According to PBE, KSn2Cl5 in No. 140 (at 4 GPa) has an atomic volume of 24.4 Å^3/atom.
At the GFN1-xTB (tight binding) level, ordered Ge0.125Si0.875 in No. 6 (+2.4% uniaxial strain along [001], other dimensions held) shows a strain energy of 5.617 meV per atom and an axial stress under uniaxial loading (tensile positive) of 3.285 GPa.